Simulation summary

When Ru substituted for one Si atom 5.1 Å below the Si-terminated C49-TiSi2(021) surface (a < c < b setting) is calculated with rev-vdW-DF2 (remark: the real surface would probably be partly covered by its own adatoms), the height of Ru above the clean surface's top atoms is -5.28 Å, the displacement of Ru from the lattice site is 0.43 Å, the distance from Ru to the nearest Si is 2.49 Å, the distance from Ru to the nearest Ti is 2.54 Å, the Bader charge of Ru is -0.90 e and the largest displacement of a host atom is 0.22 Å.